Simulation summary

Compound & Symmetry & System & Method & Remark & Surface energy [J m-2] \\
\hline
BiSbSTe$_{2}$(010) slab & C2/m & 8.4 Å thick film & LDA & doubtful: it includes the strain energy of another functional's geometry & 0.38 \\